We ran scalar-relativistic r²SCAN on the isolated neutral Pd–Ba diatomic system (lowest electronic state found, positive when Ba carries the partial positive charge) and found that its dipole moment with the atoms 0.8 Å apart is 0.82 D, its dipole moment with the atoms 0.9 Å apart is -2.01 D, its dipole moment with the atoms 1 Å apart is 2.01 D, its dipole moment with the atoms 1.1 Å apart is 4.05 D, its dipole moment with the atoms 1.2 Å apart is 5.12 D and its dipole moment with the atoms 1.3 Å apart is 5.67 D.

When the isolated neutral C–Cu diatomic system (lowest electronic state found, positive when Cu carries the partial positive charge) is calculated with scalar-relativistic r²SCAN, the dipole moment with the atoms 1.5 Å apart is 2.62 D.

We ran scalar-relativistic r²SCAN on the isolated neutral Ni–Zn diatomic system (lowest electronic state found, positive when Zn carries the partial positive charge) and found that its dipole moment with the atoms 2 Å apart is 0.21 D and its dipole moment with the atoms 2.2 Å apart is 0.35 D.

We ran PBE0-D3(BJ) on gaseous SnCl3(NEtMe) and found that its dipole moment of the molecule, μ is 3.30 D, its E_HOMO is -7.15 eV, its calculated frontier orbital energy gap is 4.88 eV, its ZPVE is 299.4 kJ mol⁻¹, its S°(298 K) is 470 J/(mol K) and its strongest IR band position (harmonic) is 385 cm-1.

We ran ωB97X-D3(BJ) on gaseous Ru(Si(OH)3)2(C2H5)Cp(CO) and found that its electric dipole magnitude is 2.76 D.

When the isolated neutral N–Sb diatomic system (lowest electronic state found, positive when Sb carries the partial positive charge) is calculated with scalar-relativistic r²SCAN, the dipole moment with the atoms 0.45 Å apart is 2.48 D, the dipole moment with the atoms 0.5 Å apart is 2.36 D, the dipole moment with the atoms 0.6 Å apart is 2.27 D, the dipole moment with the atoms 0.7 Å apart is -1.73 D, the dipole moment with the atoms 0.8 Å apart is -1.77 D and the dipole moment with the atoms 0.9 Å apart is -1.55 D.

When gaseous Ta(CH3)3Cl2 is calculated with ωB97X-D3(BJ), the electric dipole magnitude is 0.05 D.

When gaseous HfI4 is calculated with PBE0-D3(BJ), the dipole moment of the molecule, μ is 0.00 D, the E_HOMO is -7.90 eV, the calculated frontier orbital energy gap is 5.34 eV, the ZPVE is 6.4 kJ mol⁻¹, the S°(298 K) is 426 J/(mol K) and the strongest IR band position (harmonic) is 218 cm-1.

We ran scalar-relativistic r²SCAN on the isolated neutral Rb–Y diatomic system (lowest electronic state found, positive when Y carries the partial positive charge) and found that its dipole moment with the atoms 2.2 Å apart is -3.49 D, its dipole moment with the atoms 2.4 Å apart is -4.34 D, its dipole moment with the atoms 2.6 Å apart is -5.02 D, its dipole moment with the atoms 2.8 Å apart is -5.49 D, its dipole moment with the atoms 3 Å apart is -5.86 D and its dipole moment with the atoms 3.25 Å apart is -6.30 D.

We ran PBE0-D3(BJ) on gaseous NHCl2 and found that its dipole moment of the molecule, μ is 1.36 D, its E_HOMO is -7.84 eV, its calculated frontier orbital energy gap is 5.78 eV, its ZPVE is 45.0 kJ mol⁻¹, its S°(298 K) is 275 J/(mol K) and its strongest IR band position (harmonic) is 717 cm-1.

We ran scalar-relativistic r²SCAN on an isolated pair of neutral S and Sc atoms (lowest electronic state found, positive if the Sc end is positive) and found that its dipole moment with the atoms 0.15 Å apart is -0.69 D, its dipole moment with the atoms 0.2 Å apart is -0.27 D, its dipole moment with the atoms 0.25 Å apart is 2.11 D, its dipole moment with the atoms 0.3 Å apart is -0.01 D, its dipole moment with the atoms 0.35 Å apart is -0.84 D and its dipole moment with the atoms 0.4 Å apart is 6.32 D.

When gaseous SiCl3OCHO is calculated with ωB97X-D3(BJ), the electric dipole magnitude is 1.66 D.

We ran ωB97M-V without VV10//ωB97X-D3(BJ) on gaseous WFCl3 (name: trichlorofluorotungsten) and found that its permanent dipole moment (PDM) is 0.31 D.

We ran ωB97M-V without VV10//ωB97X-D3(BJ) on gaseous GeH3Br (name: bromogermane) and found that its permanent dipole moment (PDM) is 1.94 D.

We ran ωB97M-V without VV10//ωB97X-D3(BJ) on gaseous BMe3(PH3) (name: trimethyl(phosphine)boron) and found that its permanent dipole moment (PDM) is 3.42 D.

We ran scalar-relativistic r²SCAN on the isolated neutral Cl–Ni diatomic system (lowest electronic state found, positive when Ni carries the partial positive charge) and found that its dipole moment with the atoms 0.5 Å apart is -1.68 D, its dipole moment with the atoms 0.6 Å apart is 1.30 D, its dipole moment with the atoms 0.7 Å apart is 0.58 D, its dipole moment with the atoms 0.8 Å apart is 0.62 D, its dipole moment with the atoms 0.9 Å apart is 1.26 D and its dipole moment with the atoms 1 Å apart is 1.97 D.

When gaseous W(O)HBr3 is calculated with PBE0-D3(BJ), the dipole moment of the molecule, μ is 0.91 D, the E_HOMO is -8.15 eV, the calculated frontier orbital energy gap is 3.80 eV, the ZPVE is 37.1 kJ mol⁻¹, the S°(298 K) is 400 J/(mol K) and the strongest IR band position (harmonic) is 276 cm-1.

We ran PBE0-D3(BJ) on gaseous MgCp2(NH2Me) and found that its dipole moment of the molecule, μ is 3.97 D, its E_HOMO is -5.81 eV, its calculated frontier orbital energy gap is 5.29 eV, its ZPVE is 614.3 kJ mol⁻¹, its S°(298 K) is 492 J/(mol K) and its strongest IR band position (harmonic) is 766 cm-1.

When gaseous Nb(C5Me5)(C7H7) (C7H7 has SMILES C1=CC=C[CH-]C=C1) (from the crystal with space group Pnma, 4 formula units per primitive cell, hypothetical packing copied from the Ta analogue, an ordered model of a disordered crystal) is calculated with rev-vdW-DF2, the magnitude of the molecular dipole is 2.71 D and the mean Nb-C bond length is 2.348 angstrom.

We ran ωB97M-V without VV10//ωB97X-D3(BJ) on gaseous Mo(EtCp)(CO) (name: carbonyl(ethylcyclopentadienyl)molybdenum) and found that its permanent dipole moment (PDM) is 3.47 D.

We ran scalar-relativistic r²SCAN on the isolated neutral F–Ru diatomic system (lowest electronic state found, positive when Ru carries the partial positive charge) and found that its dipole moment with the atoms 0.5 Å apart is -0.66 D, its dipole moment with the atoms 0.6 Å apart is -1.75 D, its dipole moment with the atoms 0.7 Å apart is -2.33 D, its dipole moment with the atoms 0.8 Å apart is -2.94 D, its dipole moment with the atoms 0.9 Å apart is -3.50 D and its dipole moment with the atoms 1 Å apart is -3.66 D.

We ran PBE0-D3(BJ) on gaseous AlEt3(NHMe2) and found that its dipole moment of the molecule, μ is 4.20 D, its E_HOMO is -6.24 eV, its calculated frontier orbital energy gap is 5.77 eV, its ZPVE is 761.1 kJ mol⁻¹, its S°(298 K) is 528 J/(mol K) and its strongest IR band position (harmonic) is 3005 cm-1.

When gaseous CH2Br2 (name: dibromomethane) is calculated with ωB97M-V without VV10//ωB97X-D3(BJ), the permanent dipole moment (PDM) is 1.42 D and the α_iso (static, electronic) is 8.60 Å^3.

When gaseous Al(tmeda)H3 (from the crystal with space group P21/c, 4 formula units per primitive cell) is calculated with rev-vdW-DF2, the magnitude of the molecular dipole is 5.24 D and the lowest vibrational frequency in the harmonic approximation is 42 cm-1.